First-principles data

| formula | space group | system | method | intragrain lattice thermal conductivity along a for a grain size of 100 nm [W/(m·K)] | lattice thermal conductivity along the b axis within a single 100 nm grain [W/(m·K)] | intragrain lattice thermal conductivity along c for a grain size of 100 nm [W/(m·K)] |
|---|---|---|---|---|---|---|
| rorisite (CaClF) | P4/nmm | at 600 K | r²SCAN | 2.1 | 2.1 | 1.1 |
| SrDy2O4 | Pnma, No. 62 | evaluated at temperature T = 600 K | r²SCAN | 1.5 | 3.1 | 1.4 |
| CaNi2Fe(PO4)3 | Imma, No. 74 | evaluated at temperature T = 600 K | r2SCAN+U | 1.6 | 1.7 | 1.9 |
| Ba3Hf2ZrO9 | P-3m1, No. 164 | evaluated at temperature T = 600 K | r²SCAN | 2.7 | 2.7 | 2.6 |
| LaGaSe2 | Pm, No. 6 | evaluated at temperature T = 300 K | r2SCAN+rVV10 | 2.5 | 2.5 | 2.7 |
| BaSbAsO6 | P312, No. 149 | evaluated at temperature T = 600 K | r²SCAN | 4.0 | 4.0 | 1.7 |
| Mg2CoF6 | R3 | at 600 K | r2SCAN+U | 2.6 | 2.6 | 2.5 |
| K3Ba2US6 | C2/m, No. 12 | evaluated at temperature T = 300 K | r2SCAN+rVV10 | 1.4 | 1.3 | 0.89 |